DFT results

r2SCAN+rVV10 gives Rb3YSc2Te6 (C2/m, monoclinic) an energy of formation of -1.53 eV/atom.
r²SCAN predicts that 119Sn Mössbauer spectroscopy of Sr3Ni4Sn4 (Immm, orthorhombic) has a mean isomer shift against CaSnO3 or SnO2 of 1.85 mm/s.
r²SCAN predicts that Pd2Pt3Zn2 (C2/m, monoclinic) has a states at the Fermi level of 0.51 per eV per atom.
r2SCAN+rVV10 shifted to the HSE06 gap predicts that Sr4PS2Cl (I4/mmm) has a refractive index at long wavelengths of 2.22, an electronic permittivity of 4.91, a refractive index at 589 nm of 2.50, a birefringence at long wavelengths of 0.030, a birefringence at 589 nm of 0.115 and an onset of direct absorption at 1 per μm of 2.03 eV.
r2SCAN+rVV10 shifted to the HSE06 gap gives C5H15NO6P2 (P-1) an onset of direct absorption at 1 per μm of 8.31 eV, a calculated onset above band gap of 0.34 eV, an onset of direct absorption at 10 per μm of 8.69 eV, a direct absorption at 589 nm of 0.00 per μm and an efficiency of an ideal solar cell 0.5 μm thick by direct absorption of 0.0 %.
r²SCAN gives Cr2NiIr9 (P4/mmm, tetragonal) a calculated band gap of 0.00 eV.
r²SCAN gives V4WIr5 (P4/mmm, tetragonal) a nearest neighbours (V–Ir) of 2.65 Å and a nearest neighbours (W–W) of 2.75 Å.
r²SCAN gives Pt3Zn2Al (Cmmm) (remark: metallic, and in good metals electrons carry most of the heat) a bulk over shear modulus of 2.49, a longitudinal sound speed of 4.60 km/s, a transverse sound speed of 2.35 km/s, a mean sound speed of 2.63 km/s, a Debye temperature of 324 K and a minimum lattice thermal conductivity of 0.88 W/(m K).